At the r²SCAN+D3(BJ)-ATM level, Cu3CS4 (space group I-42m) (+0.5% [001] uniaxial strain) (remark: doubtful: the average over energy may be far from the value at the Fermi level itself, and can even change the other way) shows a near-Fermi-level density of states (DOS, window half-width ≈ 0.2 eV) of 0.621 states/eV per atom.